DFT results

rev-vdW-DF2 gives Mo(110) with subsurface interstitial B (1.8 B nm⁻², minimum-energy subsurface site no deeper than 2.15 Å) a B vibrational frequency (lowest of three modes, frozen lattice) of 537 cm⁻¹, a middle of the three vibrational frequencies of B (host atoms fixed) of 549 cm⁻¹ and a B vib. freq. (fixed host, max. of 3 modes) of 794 cm⁻¹.
rev-vdW-DF2 predicts that subsurface interstitial B under the Al/Ni-terminated NiAl(110) surface (1.4 B atoms/nm², most stable site up to 2.15 Å deep) has a B vibrational frequency (lowest of three modes, frozen lattice) of 479 cm⁻¹, a middle of the three vibrational frequencies of B (host atoms fixed) of 530 cm⁻¹ and a B vib. freq. (fixed host, max. of 3 modes) of 595 cm⁻¹.
rev-vdW-DF2 predicts that the transition state for diffusion of B into the Si-terminated CoSi2(111) surface (2.0 B atoms/nm², between its most stable site on the surface and that up to 2.58 Å deep) has a ν<sub>⊥</sub>(B) (lower of two modes perpendicular to the path, fixed host) of 533 cm⁻¹ and a wavenumber ν̃ of the higher of two localised B modes across the path in a static lattice of 668 cm⁻¹.
r²SCAN predicts that one additional B atom incorporated in an amorphous MoN matrix (in one cell, at the most stable site, with nearby atoms N 1.46, N 1.50, Mo 2.30, Mo 2.41, Mo 2.48, Mo 2.51, Mo 2.56, Mo 2.61 Å away) (remark: a learned potential made the glass) has a B vibrational frequency (frozen host, lowest of three modes) of 397 cm⁻¹, a B vibrational frequency (host atoms fixed, middle of three modes) of 603 cm⁻¹ and an ω<sub>max</sub> of the three B vibrational modes in the frozen-host approximation of 927 cm⁻¹.
rev-vdW-DF2 gives Al(111) with subsurface interstitial B (2.0 B nm⁻², minimum-energy subsurface site no deeper than 2.15 Å) a B vibrational frequency (lowest of three modes, frozen lattice) of 486 cm⁻¹, a middle of the three vibrational frequencies of B (host atoms fixed) of 504 cm⁻¹ and a B vib. freq. (fixed host, max. of 3 modes) of 510 cm⁻¹.